Computed values

| formula | space group | system | theory | RPA adsorption energy of S [eV] |
|---|---|---|---|---|
| Zr2CuBi3(001) surface | P-4m2 | sites: 1 | RPA, on RPBE's structures | -1.08 |